Simulation summary

CeCuGe2Mn (I-4m2, #119) | DFT (LDA) (remark: doubtful: it includes the strain energy of another functional's geometry) | ΔH_f -0.37 eV atom⁻¹
C4MoSi2Zr (P3m1, #156) | DFT-r2SCAN | ΔH_f 0.10 eV atom⁻¹
Cd2Ti2SnO8 (C2/m) | DFT-r2SCAN | ΔH_f -2.35 eV atom⁻¹
RhSn2 (Fm-3m, #225) | DFT-HSE06 | ΔH_f -0.54 eV atom⁻¹
Mg3Pt2Ga4 (C2/m) | DFT-r2SCAN | ΔH_f -0.60 eV atom⁻¹
Ba2BiO2PTe3 (Cm, #8) | MACE-MPA-0 (machine-learned potential) | ΔH_f -1.41 eV atom⁻¹
CaSe2Te (P4mm, #99) | DFT-r2SCAN | ΔH_f -0.94 eV atom⁻¹
Br4InNa2Tl (Imma, #74) | OFR2 (remark: doubtful: it includes the strain energy of another functional's geometry) | ΔH_f -1.32 eV atom⁻¹
Al2BCCo6 (R-3m, #166) | DFT-PBEsol | ΔH_f -0.31 eV atom⁻¹
Co3Rh (Imm2, #44) | MS-B86bl (remark: doubtful: it includes the strain energy of another functional's geometry) | ΔH_f 0.03 eV atom⁻¹
GeMoSe3Te (Pm) | SevenNet-0 (machine-learned potential) (remark: doubtful: it includes the strain energy of another functional's geometry) | ΔH_f -0.30 eV atom⁻¹
BiI6KMg (P312, #149) | PET-OMAD-S (machine-learned potential) | ΔH_f -1.03 eV atom⁻¹